Computed values

[GGA-PBEsol] MnP-type FeP in Pnma (remark: not the ground state): DOS near E_F (about ±0.2 eV) = 0.454 states/eV per atom, spin polarisation of the electronic states near the Fermi level = -41.09 %, maximum site-projected spin moment = 0.376 μB [experimental value: ordered moment = 0.46 μB (for Fe, 4.2 K, Fe I site)]
[GGA-PBEsol] CoCu, (112̄0) surface slab, about 7 Å thick: DOS near E_F (about ±0.2 eV) = 1.143 states/eV per atom, spin polarisation of the electronic states near the Fermi level = -70.01 %, maximum site-projected spin moment = 1.846 μB
[GGA-PBE] PtNiGeSi in Pmn2₁, (100) surface, 3.5 Å film: DOS near E_F (about ±0.2 eV) = 0.570 states/eV per atom
[MS2] AuCu in Pmmn, (100) surface, 8.4 Å film: DOS near E_F (about ±0.2 eV) = 0.338 states/eV per atom
[revPBE] Mn₃Pt in P6₃/mmc (remark: doubtful): DOS near E_F (about ±0.2 eV) = 0.540 states/eV per atom
[PW91] CdSe in Fm3̄m, (001) surface, 14.3 Å film (remark: doubtful): DOS near E_F (about ±0.2 eV) = 0.166 states/eV per atom
[optB88-vdW] Co₂B, (101) surface slab, about 8 Å thick, with P for the outermost B: DOS near E_F (about ±0.2 eV) = 1.031 states/eV per atom, spin polarisation of the electronic states near the Fermi level = -40.59 %, maximum site-projected spin moment = 1.111 μB
[GGA-PBEsol] orthorhombic CoTe₂ in Pnnm, (010) surface, 12.6 Å film: DOS near E_F (about ±0.2 eV) = 0.545 states/eV per atom